First-principles data

Within r2SCAN+rVV10, Cu2PtTe2I2 [P-3m1] is found to have a cell volume per atom of 27 Å³/atom. ordered In0.75Ga0.25S [P-6m2, #187] was studied in r²SCAN, where its decomposition energy ΔEd (compound minus competing phases) equals 21 meV/atom.